Computed values

amorphous InGaZnO4 (cooled at 3 K/ps), O atom (bonded to 1 In and 3 Zn; 3.87 Å from the defect) at an O vacancy holding two H (charge +2; as one H on metal and a hydroxyl; the missing O was bonded to 3 Ga; nearest metals Ga at 1.6 Å, Ga at 2.1 Å, Ga at 2.7 Å, Ga at 2.9 Å and In at 3.4 Å) / HSE06 on r2SCAN geometries (remark: such values missed their lab check; a learned potential made the glass; includes a lasting rearrangement of the glass) / quadrupole coupling C_Q of ¹⁷O 2.50 MHz